At the r2SCAN+rVV10 level, amorphous Al–Si–O (31.2 at.% Al, 7.3 at.% Si and 61.5 at.% O) (remark: a learned potential made the glass) shows a density of 3.01 g/cm³.

According to r2SCAN+rVV10, amorphous Al–Hf–Zr–Si–O (23.5 at.% Al, 6 at.% Hf, 6 at.% Zr, 1.9 at.% Si and 62.8 at.% O) (remark: a learned potential made the glass) has a density of 4.77 g/cm³.

At the r²SCAN level, amorphous TiTaB (atomic ratio Ti:Ta:B = 49:20:31) (remark: a learned potential made the glass) shows a density of 7.554 g/cm³, a mean coordination of 11.57, a mean bond length of 2.686 Å and a formation energy of -0.247 eV/atom.

According to r2SCAN+rVV10, amorphous Al–Mg–Ge–Si–O (24.2 at.% Al, 6.7 at.% Mg, 5.5 at.% Ge, 3.2 at.% Si and 60.4 at.% O) (remark: a learned potential made the glass) has a density of 3.33 g/cm³.

At the r2SCAN+rVV10 level, amorphous GeSiAsSe (atomic ratio Ge:Si:As:Se = 20:12:5:63) (remark: a learned potential made the glass) shows a density of 3.938 g/cm³, a Young's modulus of 16.289 GPa, a mean coordination of 2.667, a mean bond length of 2.359 Å and a formation energy of -0.257 eV/atom.

At the r²SCAN level, amorphous CuYAlSi (atomic ratio Cu:Y:Al:Si = 56:21:8:15) (remark: a learned potential made the glass) shows a density of 6.23 g/cm³.

According to r2SCAN+rVV10, amorphous Sn–In–Ga–O (14.1 at.% Sn, 13.4 at.% In, 9.7 at.% Ga and 62.8 at.% O) (remark: a learned potential made the glass) has a density of 6.41 g/cm³.

At the r2SCAN+rVV10 level, amorphous Zr91Ta9 oxide (remark: a learned potential made the glass) shows a density of 5.858 g/cm³, a Young's modulus of 138.697 GPa, a mean coordination of the cations of 6.579, a mean bond length of 2.128 Å and a formation energy of -3.602 eV/atom.

According to r2SCAN+rVV10, amorphous In–Zn–O (30.9 at.% In, 11.4 at.% Zn and 57.7 at.% O) (remark: a learned potential made the glass) has a density of 6.57 g/cm³.

According to r2SCAN+rVV10, amorphous Al–Si–Zr–O (29 at.% Al, 4.6 at.% Si, 4.6 at.% Zr and 61.8 at.% O) (remark: a learned potential made the glass) has a density of 3.419 g/cm³, a Young's modulus of 142.405 GPa, a mean coordination of the cations of 4.721, a mean bond length of 1.841 Å and a formation energy of -3.237 eV/atom.

According to r2SCAN+rVV10, amorphous AsS3 (remark: a learned potential made the glass) has a density of 2.62 g/cm³.

At the r2SCAN+rVV10 level, amorphous GeSbSeS (atomic ratio Ge:Sb:Se:S = 22:20:19:39) (remark: a learned potential made the glass) shows a density of 4.067 g/cm³, a Young's modulus of 22.504 GPa, a mean coordination of 2.660, a mean bond length of 2.425 Å and a formation energy of -0.202 eV/atom.